First-principles data

orthorhombic (Pca2_1) ZrO₂(111) ferroelectric capacitor with Ru(0001) electrodes at zero bias, 6 cation planes thick, hcp Ru strained to fit the film, abrupt single-domain model, polarization counted from cubic fluorite, polarized from bottom to top, with one O vacancy in the outermost layer at the top interface, one per 46 Å², neutral cell by LDA on r2SCAN+rVV10 geometries (remark: not checked against measurements) => vacancy formation energy (relative to O2 at 0 K, uncorrected) 4.18 eV
orthorhombic Pd₅Ba₂Ge₄ (Cmce, orthorhombic), relaxed using the r2SCAN functional, c the shortest axis and b the longest by r2SCAN meta-GGA => ballistic conductance per area (across the (111) plane) 0.294 ×10¹⁵ S/m²
α-cristobalite SiO₂(101) terminated by 4.9 non-geminal single silanol groups per nm², reaction O-HfCl3* + H2Se → O-HfCl2(SeH)* + HCl (co-reactant's ligand exchange; following O-H* + HfCl4 → O-HfCl3* + HCl; the grafted Hf is bonded to one O and one OH of the surface), slab model with a 1.63 nm² lateral cell by transition-state theory on ωB97M-V//r2SCAN+rVV10 (remark: r2SCAN+rVV10 missed its lab check on barriers; a lower path may exist; the products lie above the transition state) => log10 of the rate of crossing the barrier in s⁻¹ (from the gas at 1 Torr, per free site, 100 °C) -7.0, log10 of the rate of crossing the barrier in s⁻¹ (from the gas at 1 Torr, per free site, 200 °C) -5.2, log10 of the rate of crossing the barrier in s⁻¹ (from the gas at 1 Torr, per free site, 300 °C) -4.0, log10 of the rate of crossing the barrier in s⁻¹ (from the gas at 1 Torr, per free site, 400 °C) -3.2, log10 of the rate constant of crossing the barrier in s⁻¹ (from the adsorbed state, 100 °C) -1.9, log10 of the rate constant of crossing the barrier in s⁻¹ (from the adsorbed state, 200 °C) 1.0
single Se atom on freestanding graphene with one C monovacancy, at its landing spot on the sheet by r2SCAN+rVV10 => distance from the sheet's mid-plane 1.19 Å, Bader charge of Se 0.76 e, magnetic moment in the PAW sphere of Se 0.00 μB, shortest distance from the guest Se to the sheet's C 1.88 Å, largest displacement of an atom of the sheet 0.69 Å, net spin moment 0.00 μB
aqueous conversion of [Ga(NO2)(H2O)5]²⁺ (octahedral, singlet, ligand bound by 1 O) to [Ga(NO2)(H2O)4]²⁺ (capped octahedral, singlet, ligand bound by 1 N and 2 O), balanced by liquid water; ligand, in any protonation state: nitrite by r2SCAN-D4/SMD//B3LYP-D4 with no outer waters (remark: not checked against measurements) => standard Gibbs energy change at 25 °C 9.8 kJ/mol
aqueous-phase [Al(C₃H₃O₄)(H₂O)₄]2+, octahedral, singlet, ligand bound by 2 carboxyl O, protonated at carboxyl O; ligand, in any protonation state: malonate by ωB97M-V/SMD//B3LYP-D4 with no outer waters => lowest Wiberg bond order from Al to the ligand's carboxyl O 0.37, highest Wiberg bond order from Al to the ligand's carboxyl O 0.46, Wiberg bond order from Al to water 0.36
InGaZnO₄ (amorphous, low density, 5.53 g/cm³), O atom (bonded to 2 Ga and 1 Zn; 3.10 Å from the defect) at an O vacancy holding one H (charge +1; as H on metal; the missing O was bonded to 3 In and 1 Ga; nearest metals Ga at 1.9 Å, In at 2.5 Å, In at 2.5 Å, In at 2.6 Å and Ga at 3.3 Å) by r2SCAN meta-GGA (remark: such values missed their lab check; a learned potential made the glass) => quadrupole coupling C_Q of ¹⁷O 5.73 MHz, field-gradient asymmetry η 0.60
isolated Cu adatom on one pseudomorphic Cu layer grown on Mo(110) by r2SCAN+rVV10 (remark: not checked against measurements; it's partly embedded in the top layer; the added element's arrangement is assumed) => hopping diffusion barrier in the easiest direction 0.451 eV, barrier for exchange with a surface atom 0.117 eV
amorphous Al₂O₃ with a surface OH density of 7.2 nm⁻², F atom (in CHF2; bonded to C; one of 2 alike) of reacted CF2 (turned into CH2F2O (with H2O from the slab, with no bond to the surface)), at a coverage of 0.90/nm² by r2SCAN ΔSCF on r2SCAN+rVV10 geometries (remark: its lab check passed, but had no case like this; one small patch, and a learned potential made the glass; the surface is metastable, as it has a lower form; other products may be lower) => core-level F 1s binding energy (from the vacuum level of the adsorbate-free surface, calibrated to one measured line) 693.46 eV
gaseous CHI3, name: triiodomethane by ωB97M-V//ωB97X-D3(BJ) => change in the cation's energy on relaxing from the neutral's geometry (the cation is rearranged) -0.21 eV, change in the anion's energy on relaxing from the neutral's geometry -0.57 eV
aqueous cleavage of the Si-N bond of Si(NH2)2(OH)-NHSiH3 (a cluster model of silicon nitride) by acetic acid, associative attack at 1 molar etchant, with 3 more water molecules included explicitly by ωB97M-V/SMD//B3LYP-D4 (remark: this method missed its lab check) => electronic energy of the third intermediate relative to the separated reactants (adduct) -111.9 kJ/mol, electronic energy of the fourth transition state relative to the separated reactants (Si-O forms) -72.4 kJ/mol, electronic energy of the fourth intermediate relative to the separated reactants (adduct) -101.0 kJ/mol, electronic energy of the fifth transition state relative to the separated reactants (H transfer) -64.2 kJ/mol, electronic energy of the fifth intermediate relative to the separated reactants (adduct) -73.4 kJ/mol, electronic energy of the sixth transition state relative to the separated reactants (H transfer) -55.0 kJ/mol
(112̄0) 180° domain wall in wurtzite ZnO, armchair IDB, -3% biaxial strain in the c-plane by r2SCAN+rVV10 (remark: this method missed its lab check) => expansion across the wall 10 pm
Si(001) 2×1 surface without co-adsorbates, reaction SiH2Cl* → SiH2* + Cl* (decomposition of an adsorbed fragment; the group's Cl moves to a surface Si atom that is three or more bonds from its site, and its Si atom bonds to a surface Si atom that is two bonds from its site) at the two atoms of one dimer (Ge-SiH2Cl and Ge-Cl), slab model with a 2.36 nm² lateral cell by RPBE//r2SCAN+rVV10 (remark: r2SCAN+rVV10 missed its lab check on barriers; a state with two lone dangling bonds may have a lower, spin-polarized form) => activation barrier 0.81 eV, reverse barrier 1.12 eV
the gas-phase ion-pair formation e⁻ + SiF2Cl2 → SiF2Cl⁺ + Cl⁻ + e⁻ by ωB97M-V//ωB97X-D3(BJ) (remark: not checked against measurements) => thermochemical threshold energy at 0 K 9.85 eV
amorphous Si3N4 with 4.3 NH2 and 4.3 NH per nm², reaction N-H* + SiH2I2 → N-SiH2I* + HI, 1.16 nm² cell by r2SCAN+rVV10 (remark: this method missed its lab check on barriers; its edge-sharing tetrahedra may be unusually reactive; one patch of a glass that a learned potential made; the adsorbed molecule has a nearly broken bond; the slab has a lower form) => activation barrier (from the adsorbed state) 0.44 eV
unsupported (111) nanosheet comprising 8 cationic layers of m-Hf₀.₅Zr₀.₅O₂ (P21/c), alternating Hf/Zr planes, optimized in-plane lattice constants, areas from the as-cut cell, no adsorbates by one-shot HSE06 on r2SCAN+rVV10 orbitals and geometries (remark: not checked against measurements; the k-mesh can miss a band edge) => ionisation energy (face with the higher vacuum level) 7.95 eV, ionisation energy (face with the lower vacuum level) 7.92 eV, electron affinity (face with the higher vacuum level) 2.58 eV, electron affinity (face with the lower vacuum level) 2.54 eV, computed band gap (counting any surface states) 5.4 eV